## CuIr₅Mg₂B₂ (No. 127)
r²SCAN results
B-site field-gradient asymmetry parameter: 0.08

## Pt₃Ca₂Ge₂ (No. 12)
r²SCAN results
Ge-site field-gradient asymmetry parameter: 0.58

## WRu2Ir (Cmcm)
r²SCAN results
Ru-site field-gradient asymmetry parameter: 0.02

## Au₆Cu₅V (No. 71)
r²SCAN results
V-site field-gradient asymmetry parameter: 0.63

## HfIrGe (P-62m)
r²SCAN results
Hf-site field-gradient asymmetry parameter: 0.62
Ge-site field-gradient asymmetry parameter: 0.12

## IrNiCo (No. 44)
r²SCAN results
Ni-site field-gradient asymmetry parameter: 0.11

## Os₂LaB₂ (No. 70)
r²SCAN results
La-site field-gradient asymmetry parameter: 0.28
V_zz(Os): 38.0 ×10²¹ V/m²
Os-site field-gradient asymmetry parameter: 0.44

## Pd₂Y₆Si (No. 189)
r²SCAN results
Pd-site field-gradient asymmetry parameter: 0.00
Si-site field-gradient asymmetry parameter: 0.00

## HgLiRb₂Br₅ (No. 36)
r2SCAN+rVV10 results
Li-site field-gradient asymmetry parameter: 0.88
V_zz(Hg): -19.5 ×10²¹ V/m²
Hg-site field-gradient asymmetry parameter: 0.48

## Ag2AuTe3 (Immm)
r²SCAN results
Ag-site field-gradient asymmetry parameter: 0.13
V_zz(Au): 4.33 ×10²¹ V/m²
Au-site field-gradient asymmetry parameter: 0.25
magnitude of e²qQ/h at the Au site: 57.2 MHz
highest-frequency Au NQR line: 28.9 MHz

## IrMgPb₂O₆ (No. 14)
r²SCAN results
Pb-site field-gradient asymmetry parameter: 0.05

## Hg₄SiSe₆ (No. 9)
r2SCAN+rVV10 results
Si-site field-gradient asymmetry parameter: 0.16

## IrVZr (No. 74)
r²SCAN results
V-site field-gradient asymmetry parameter: 0.16

## Hg₂LiNaCl₆ (No. 148)
r2SCAN+rVV10 results
Hg-site field-gradient asymmetry parameter: 0.00
magnitude of e²qQ/h at the Hg site: 485 MHz
highest-frequency Hg NQR line: 243 MHz

## Fe4CoPt3 (I4/mmm)
r²SCAN results
Fe-site field-gradient asymmetry parameter: 0.24

## AuTlBr₂Cl₂ (No. 15)
r2SCAN+rVV10 results
Tl-site field-gradient asymmetry parameter: 0.24
V_zz(Au): -5.60 ×10²¹ V/m²
Au-site field-gradient asymmetry parameter: 0.50
magnitude of e²qQ/h at the Au site: 74.1 MHz
highest-frequency Au NQR line: 38.6 MHz